{"compound": "cesium promethium hafnium telluride Cs2Pm2HfTe6", "space_group": "C2/m", "method": "r²SCAN+rVV10", "E_form [eV per atom]": -1.46}
{"compound": "calcium iridium zinc silicide CaIrZnSi2", "space_group": "I-4m2", "method": "r2SCAN meta-GGA", "E_form [eV per atom]": -0.60}